Computed values

According to LAK, a neutral tin monovacancy (site 1 of 2) in Sn2Ge3Si3 [Pm] (32-atom supercell, referenced to the pure elements) (remark: doubtful: it includes the strain energy of another functional's geometry) has a formation energy of 1.95 eV.